Computed values

Ca$_{5}$Mg (P4/mmm), neutral point defect Vac$_{\mathrm{Mg}}$, supercell of 24 atoms, under calcium-rich conditions | DFT (LDA) | formation energy 0.66 eV
Sc2CF2, neutral Sc vacancy in a sheet, 35-atom cell, from the pure elements | DFT-HSE06 (remark: doubtful: it includes the strain energy of another functional's geometry) | formation energy 7.96 eV
Y$_{2}$GeCl$_{2}$ (R$\bar{3}$m), neutral point defect Vac$_{\mathrm{Cl}}$, 35-atom cell, μ$_{i}$ = μ$_{i}$(pure element) | N12 (remark: doubtful: it includes the strain energy of another functional's geometry) | formation energy 3.73 eV
Ca$_{2}$Pt$_{2}$GaSn$_{3}$ (Cm), neutral point defect Vac$_{\mathrm{Ga}}$, 32-atom cell, μ$_{i}$ = μ$_{i}$(pure element) | DFT-PBEsol | formation energy 1.25 eV
Ti5Si3O (P63/mcm), neutral Si vacancy, 36-atom cell, from the pure elements | r²SCAN+rVV10 | formation energy 3.53 eV
Ta$_{2}$WMo$_{2}$ (Fmm2), neutral point defect Vac$_{\mathrm{Ta}}$ (next to 4 Mo and 4 Ta), 35-atom cell, μ$_{i}$ = μ$_{i}$(pure element) | DFT-r2SCAN | formation energy 3.94 eV
GaAl3P3Sb (P3m1), neutral Ga vacancy, 32-atom cell, from the pure elements | DFT-PBEsol (remark: doubtful) | formation energy 3.22 eV
RbNaAgSb (P21/m), neutral Ag-on-Sb antisite, 32-atom cell, from the pure elements | DFT-r2SCAN | formation energy 2.99 eV
Ta$_{6}$WC$_{7}$ (C2/m), neutral point defect Vac$_{\mathrm{C}}$ (site 3 of 4), 56-atom cell, μ$_{i}$ = μ$_{i}$(pure element) | DFT-HSE06 (remark: doubtful: it includes the strain energy of another functional's geometry) | formation energy 0.16 eV
CdZn$_{4}$S$_{5}$ (Cm), neutral point defect Vac$_{\mathrm{S}}$ (site 2 of 5), 30-atom cell, μ$_{i}$ = μ$_{i}$(pure element) | DFT-r2SCAN | formation energy 3.60 eV
Ti$_{3}$WAl$_{2}$ (P4/mmm), neutral point defect Ti$_{\mathrm{W}}$, 24-atom cell, μ$_{i}$ = μ$_{i}$(pure element) | DFT-PBEsol | formation energy 0.29 eV
MgHfPtZn (F$\bar{4}$3m), neutral point defect Hf$_{\mathrm{Mg}}$, 32-atom cell, μ$_{i}$ = μ$_{i}$(pure element) | SG4 (remark: doubtful: it includes the strain energy of another functional's geometry) | formation energy -0.01 eV
Sc$_{2}$ZrPd$_{3}$ (P4/mmm), neutral point defect B$_{\mathrm{i}}$, 24-atom cell, μ$_{i}$ = μ$_{i}$(pure element) | DFT-r2SCAN | formation energy -0.58 eV
IrPd$_{3}$Ni$_{4}$Si$_{8}$ (Cm), neutral point defect C$_{\mathrm{i}}$, 32-atom cell, μ$_{i}$ = μ$_{i}$(pure element) | vdW-DF-C09 (remark: doubtful: it includes the strain energy of another functional's geometry) | formation energy 2.60 eV
Li$_{2}$MgGeS$_{4}$ (I$\bar{4}$), neutral point defect S$_{\mathrm{Ge}}$, 32-atom cell, μ$_{i}$ = μ$_{i}$(pure element) | DFT-r2SCAN | formation energy 4.14 eV
Hf4S5Se2Te (Cm), neutral Hf vacancy (next to 3 S, 1 Se and 2 Te), 24-atom cell, from the pure elements | DFT (LDA) (remark: doubtful: it includes the strain energy of another functional's geometry) | formation energy 5.03 eV
W3Ge (Pm-3n), neutral H interstitial, 32-atom cell, W-rich | vdW-DF2 (remark: doubtful: it includes the strain energy of another functional's geometry) | formation energy 1.86 eV
ScPt2Zn (I4/mmm), neutral Sc-on-Pt antisite, 32-atom cell, from the pure elements | optB88-vdW (remark: doubtful: it includes the strain energy of another functional's geometry) | formation energy 1.57 eV
ZrVTe$_{4}$, neutral point defect Va$_{\mathrm{Zr}}$ in a sheet, 36-atom cell, μ$_{i}$ = μ$_{i}$(pure element) | GAM (remark: doubtful: it includes the strain energy of another functional's geometry) | formation energy 2.78 eV
Na2Li2ZrO4 (C2/m), neutral Li interstitial, 27-atom cell, from the pure elements | DFT-HSE06 (remark: doubtful: it includes the strain energy of another functional's geometry) | formation energy 1.70 eV
Ba$_{3}$As$_{2}$P (P$\bar{6}$2m), neutral point defect P$_{\mathrm{As}}$, 36-atom cell, μ$_{i}$ = μ$_{i}$(pure element) | DFT-r2SCAN | formation energy 0.19 eV
MnB$_{2}$TiO$_{6}$ (R$\bar{3}$), neutral point defect Vac$_{\mathrm{Ti}}$, 40-atom cell, μ$_{i}$ = μ$_{i}$(pure element) | LAK (remark: doubtful: it includes the strain energy of another functional's geometry) | formation energy 10.33 eV
BaPtGa (P2$_{1}$3), neutral point defect Vac$_{\mathrm{Ga}}$, 24-atom cell, μ$_{i}$ = μ$_{i}$(pure element) | BEEF-vdW (remark: doubtful: it includes the strain energy of another functional's geometry) | formation energy 1.13 eV
Co$_{4}$NiCu (R3), neutral point defect Ni$_{\mathrm{Co}}$ (next to 8 Co, 2 Cu and 2 Ni), 24-atom cell, μ$_{i}$ = μ$_{i}$(pure element) | DFT-HSE06 (remark: doubtful: it includes the strain energy of another functional's geometry) | formation energy -0.17 eV